Calculated properties

formula; symmetry; case; method; remark; result
orthorhombic Hf2MoN; Immm; -; r²SCAN+SOC; -; "near-Fermi-level density of states (DOS, window half-width ≈ 0.2 eV) 0.627 states/eV per atom; average electron speed at the Fermi level 2.932 10⁵ m/s"
monoclinic PbGe9; Cm; -; LDA; -; near-Fermi-level density of states (DOS, window half-width ≈ 0.2 eV) 0.072 states/eV per atom
rhombohedral YTiN2; R-3m; -; r²SCAN; -; "near-Fermi-level density of states (DOS, window half-width ≈ 0.2 eV) 0.324 states/eV per atom; average electron speed at the Fermi level 5.828 10⁵ m/s; Drude plasma energy ħω_p averaged over directions 5.306 eV; ab-plane unscreened plasma frequency 5.127 eV; Drude ħω_p (c-axis component) 5.647 eV; product of resistivity and electron mean free path, averaged over directions 11.26 10⁻¹⁶ Ω m²"
CaGaN; P4/mmm; -; WC; -; "near-Fermi-level density of states (DOS, window half-width ≈ 0.2 eV) 0.309 states/eV per atom; average electron speed at the Fermi level 6.752 10⁵ m/s"
cubic Ni2Al; Fd-3m; -; r²SCAN; -; near-Fermi-level density of states (DOS, window half-width ≈ 0.2 eV) 1.047 states/eV per atom
orthorhombic Y2AgSi; Amm2; -; HSE; -; "near-Fermi-level density of states (DOS, window half-width ≈ 0.2 eV) 0.482 states/eV per atom; average electron speed at the Fermi level 3.399 10⁵ m/s; G_H 46.63 GPa; VRH-averaged elastic modulus E 116.0 GPa; Hill-averaged Poisson ratio 0.244; speed of sound (longitudinal, polycrystalline) 5.030 km/s"
CrNi2Pd; P4/mmm; -; r²SCAN+rVV10; -; "near-Fermi-level density of states (DOS, window half-width ≈ 0.2 eV) 1.085 states/eV per atom; average electron speed at the Fermi level 2.333 10⁵ m/s; spin polarisation near the Fermi level 88.39 %; maximum spin magnetic moment on a single atom 2.980 μ_B"
BaRu2GeP; I4mm; -; r²SCAN; -; "near-Fermi-level density of states (DOS, window half-width ≈ 0.2 eV) 0.416 states/eV per atom; Drude plasma energy ħω_p averaged over directions 3.517 eV; ab-plane unscreened plasma frequency 3.298 eV; Drude ħω_p (c-axis component) 3.918 eV; product of resistivity and electron mean free path, averaged over directions 20.02 10⁻¹⁶ Ω m²; basal-plane resistivity scaling figure of merit (ρ_0λ) 22.69 10⁻¹⁶ Ω m²"
tetragonal LaSnC; P4/nmm; -; r²SCAN; -; "near-Fermi-level density of states (DOS, window half-width ≈ 0.2 eV) 0.632 states/eV per atom; Drude plasma energy ħω_p averaged over directions 5.001 eV; ab-plane unscreened plasma frequency 5.784 eV; Drude ħω_p (c-axis component) 2.850 eV; product of resistivity and electron mean free path, averaged over directions 13.55 10⁻¹⁶ Ω m²; basal-plane resistivity scaling figure of merit (ρ_0λ) 10.50 10⁻¹⁶ Ω m²"
orthorhombic RuAl3; Cmcm; in the unit cell of NiAl3; r²SCAN+SOC; -; near-Fermi-level density of states (DOS, window half-width ≈ 0.2 eV) 0.349 states/eV per atom
tetragonal HfZrIn; P4/nmm; biaxial ε_∥ = -2.4%, (110) plane; BEEF-vdW; -; "near-Fermi-level density of states (DOS, window half-width ≈ 0.2 eV) 0.866 states/eV per atom; E(ε) − E(0) 19.87 meV/atom; mean in-plane stress (negative in compression) -5.915 GPa"
orthorhombic PdPtSi2; Pmn2_1; -; HSE; -; near-Fermi-level density of states (DOS, window half-width ≈ 0.2 eV) 0.185 states/eV per atom
BaYAu2; P4/mmm; on the lattice of BaCaAu2; GGA-PBEsol; doubtful; "near-Fermi-level density of states (DOS, window half-width ≈ 0.2 eV) 0.717 states/eV per atom; average electron speed at the Fermi level 5.013 10⁵ m/s"
tetragonal PtSiP2; P-4m2; in the unit cell of NiSiP2; revTPSS; -; "near-Fermi-level density of states (DOS, window half-width ≈ 0.2 eV) 0.263 states/eV per atom; average electron speed at the Fermi level 6.231 10⁵ m/s"
tetragonal Lu4CS3; I4/mmm; in the unit cell of Sc4CS3; r²SCAN+SOC; -; near-Fermi-level density of states (DOS, window half-width ≈ 0.2 eV) 0.243 states/eV per atom
tetragonal Nb4W; I4/m; biaxial ε_∥ = -0.75%, (001) plane; r²SCAN; -; "near-Fermi-level density of states (DOS, window half-width ≈ 0.2 eV) 1.103 states/eV per atom; E(ε) − E(0) 1.326 meV/atom; mean in-plane stress (negative in compression) -1.938 GPa"